Computed values

Compound  Symmetry  System  Method  Remark  Result
tetragonal MoSi2  No. 139  O substituting for Si in an off-center position  LAK + defect scattering theory  not checked against measurements; only the initial slope, as a whole at.% may add far less; may not be converged with the cell's size  residual resistivity in the dilute limit (averaged over directions) 160 μΩ cm per at.%
cubic Co  No. 225  vacancy (V_Co), most stable configuration on the diffusion path  RPBE  this method missed its lab check  isotropic principal value of the elastic dipole (positive if it expands the crystal) -4.0 eV
gaseous Co(dmp)3  -  dmp: 3-dimethylaminopropyl  ωB97M-V//PBE0-D3(BJ)  a ground state's spin is unsure  energy of the triplet relative to the singlet 0.9 kJ/mol
SiC  F-43m  recoiling C atom, bonded to 4 Si, 184-atom cell at 0 K, kicked along [0.75 0.4 1], 54° from pointing at a bonded neighbour, on a line that passes 1.0 Å from the C atom 2.9 Å ahead, one trajectory after a recoil of 27.1 eV  r²SCAN molecular dynamics  -  time of the highest potential energy 50.7 fs; distance of the struck atom from its site (at the highest potential energy) 4.77 Å; closest C-C approach in the cell 1.22 Å; closest C-Si approach in the cell 1.45 Å; closest Si-Si approach in the cell 2.33 Å
elementary step NH3* + * → NH2* + H* on Mo(110)  -  -  r²SCAN+rVV10//rev-vdW-DF2  not checked against measurements  reaction energy (each species adsorbed separately) -0.90 eV
the reaction SiH2F* → SiH2* + F* on Ru(0001)  -  -  harmonic transition-state theory on r²SCAN+rVV10//rev-vdW-DF2  the same calculation in rev-vdW-DF2 missed its lab check on barriers  log10 of the forward rate constant in s⁻¹ (200 °C) -4.3; log10 of the forward rate constant in s⁻¹ (300 °C) -1.3; log10 of the forward rate constant in s⁻¹ (400 °C) 0.8; log10 of the backward rate constant in s⁻¹ (300 °C, per site at unit coverages) 8.4
non-crystalline In–Ga–Zn oxide with [In]:[Ga]:[Zn] = 1:1:2  -  O atom (bonded to 1 In and 3 Zn; 3.62 Å from the defect) at an O vacancy (charge 0; the missing O was bonded to 1 In, 1 Ga and 2 Zn; nearest metals Zn at 1.6 Å, In at 1.9 Å, Zn at 2.3 Å, Ga at 2.5 Å and Zn at 3.2 Å)  r²SCAN  not checked against measurements; a learned potential made the glass; it may ionize in a larger cell; includes a lasting rearrangement of the glass; with the core hole its sign may differ  initial-state O 1s binding-energy shift (relative to its element's mean in the defect-free film) -0.33 eV; initial-state O 1s binding-energy shift (relative to the same atom without the defect) -0.18 eV
an isolated pair of neutral N and K atoms  -  lowest electronic state found, relative to the separate atoms  scalar-relativistic ωB97M-V  not checked against measurements  interaction energy (1.4 Å apart) 4.178 eV; interaction energy (1.5 Å apart) 2.919 eV; interaction energy (1.6 Å apart) 2.042 eV; interaction energy (1.8 Å apart) 0.557 eV; interaction energy (2 Å apart) -0.599 eV; interaction energy (2.2 Å apart) -1.044 eV